ωB97M-V//ωB97X-D3(BJ) predicts that gaseous GeCl3(O2CH) (name: trichloro(formato)germane) (remark: not checked against measurements) has a vertical ionization energy of 11.30 eV, an adiabatic ionization energy of 10.46 eV, a vertical electron affinity of 0.32 eV, an adiabatic electron affinity of 1.95 eV and an anion vertical detachment energy of 3.72 eV.
PBE0-D3(BJ)//ωB97X-D3(BJ) gives gaseous POCl (name: chlorooxophosphorus) (remark: not checked against measurements) a vertical ionization energy of 11.13 eV, an adiabatic ionization energy of 10.89 eV, a vertical electron affinity of 1.14 eV, an adiabatic electron affinity of 1.45 eV and an anion vertical detachment energy of 1.76 eV.